Calculated properties

- triclinic CaNiP2O7 (P-1), (101)-oriented surface, O-terminated, with Ni beneath: r²SCAN+U energy of occupied surface states above the valence band maximum 0.40 eV, energy of the lowest unoccupied surface state below the CBM 0.27 eV, mean tensile surface stress (τ11 + τ22)/2 0.1 N/m
- monoclinic HfO2 (P21/c), (11-1) surface, ending in O over O and O: DFT-r2SCAN energy of occupied surface states above the valence band maximum 0.39 eV, mean tensile surface stress (τ11 + τ22)/2 3.3 N/m
- tetragonal ordered In0.5Al0.5N (I-42d), (101)-oriented surface, terminated by half a plane of N, with In beneath: DFT-r2SCAN energy of occupied surface states above the valence band maximum 0.44 eV, energy of the lowest unoccupied surface state below the CBM 0.52 eV, mean tensile surface stress (τ11 + τ22)/2 -0.2 N/m
- orthorhombic K2VO2F3 (Pnma), (100)-oriented surface, terminated by 2 O, with K, F, V and KF beneath: DFT-r2SCAN energy of occupied surface states above the valence band maximum 0.50 eV, mean tensile surface stress (τ11 + τ22)/2 0.1 N/m
- monoclinic VB2O4 (C2/c), (100)-oriented surface, B-terminated, with O beneath: r²SCAN+U energy of occupied surface states above the valence band maximum 0.31 eV, mean tensile surface stress (τ11 + τ22)/2 0.7 N/m
- orthorhombic Ba2BiInSe5 (Cmc21), (100)-oriented surface, terminated by half a plane of Ba2BiInSe5, with Ba2BiInSe5 beneath: r²SCAN+rVV10 energy of occupied surface states above the valence band maximum 0.11 eV, mean tensile surface stress (τ11 + τ22)/2 0.2 N/m
- tetragonal Sr4Bi2O (I4/mmm), (001)-oriented surface, Sr-terminated, with Bi beneath: r²SCAN+rVV10 energy of occupied surface states above the valence band maximum 0.35 eV, mean tensile surface stress (τ11 + τ22)/2 0.6 N/m
- YCuS2 (P212121), (011) surface, ending in Cu over S: DFT-r2SCAN energy of occupied surface states above the valence band maximum 0.10 eV, energy of the lowest unoccupied surface state below the CBM 0.29 eV, mean tensile surface stress (τ11 + τ22)/2 0.6 N/m
- orthorhombic Ca2ZrO4 (Pbam), (111)-oriented surface, terminated by 2 O, with CaO beneath: DFT-r2SCAN energy of occupied surface states above the valence band maximum 0.26 eV, energy of the lowest unoccupied surface state below the CBM 0.47 eV, mean tensile surface stress (τ11 + τ22)/2 0.2 N/m
- tetragonal Mg2Zn3SeS4 (I-4m2), (100)-oriented surface, Mg2Zn3SeS4-terminated, with Mg2Zn3SeS4 beneath: DFT-r2SCAN energy of occupied surface states above the valence band maximum 0.30 eV, mean tensile surface stress (τ11 + τ22)/2 0.2 N/m
- monoclinic Sr3Ta2O8 (C2/c), (001)-oriented surface, terminated by half a plane of Sr, with O, O, Ta, O, O, Sr, O, O, Ta, O, O, 2 Sr and O beneath: DFT-r2SCAN energy of occupied surface states above the valence band maximum 0.20 eV, mean tensile surface stress (τ11 + τ22)/2 0.7 N/m
- Ag2TeO3 (P21/c), (011) surface, ending in O over Te: DFT-r2SCAN energy of occupied surface states above the valence band maximum 0.13 eV, mean tensile surface stress (τ11 + τ22)/2 0.7 N/m
- triclinic KNa2P3O9 (P-1), (010)-oriented surface, terminated by half a plane of O, with K, half a plane of O and P beneath: DFT-r2SCAN energy of occupied surface states above the valence band maximum 0.47 eV, mean tensile surface stress (τ11 + τ22)/2 0.6 N/m
- monoclinic LuTa3O9 (P21/m), (10-1)-oriented surface, Lu-terminated, with 2 O beneath: DFT-r2SCAN energy of occupied surface states above the valence band maximum 0.48 eV, mean tensile surface stress (τ11 + τ22)/2 1.2 N/m
- orthorhombic Ba2Nb2O7 (Cmc21), (100)-oriented surface, Ba2Nb2O7-terminated, with Ba2Nb2O7 beneath: DFT-r2SCAN energy of occupied surface states above the valence band maximum 0.56 eV, energy of the lowest unoccupied surface state below the CBM 0.42 eV, mean tensile surface stress (τ11 + τ22)/2 0.2 N/m
- orthorhombic Co3(BO3)2 (Pnnm), (010)-oriented surface, O-terminated, with half a plane of B, 2 O and 3 Co beneath: r²SCAN+U energy of occupied surface states above the valence band maximum 1.37 eV, energy of the lowest unoccupied surface state below the CBM 0.39 eV, mean tensile surface stress (τ11 + τ22)/2 -0.4 N/m